Calculated properties

At the r²SCAN level, Cs2TeBr6 in Fm-3m, No. 225 (in the Cs2TeI6 lattice) shows a bulk modulus B0 of 1 GPa. According to SevenNet-0 (machine-learned potential), HfZr3VO10 in R3m, No. 160 has a bulk modulus B0 of 223 GPa.